Computed values

[r²SCAN] GeSi2N4 (space group Pm, #6): computed largest energy gap near the Fermi level = 4.306 eV, computed highest occupied to lowest unoccupied eigenvalue gap = 4.306 eV
[PBE] MoCoSi (molybdenum cobalt silicide) (space group F-43m, #216), (110) slab, t_film = 7.8 Å: ionization energy = 4.76 eV
[PBE] elemental antimony (Sb) (space group C2/m, #12), Sn_Sb center, 12.5% Sn-doped, under -1% (10-10) epitaxial strain (remark: doubtful): DOS within ~0.4 eV of E_F = 0.349 states/eV per atom
[r²SCAN] Hg2Zn2S3Se (space group P3m1, #156), neutral V_S center (next to 1 Hg and 3 Zn), 32 atoms per supercell, pure elements as reference: formation enthalpy = 2.10 eV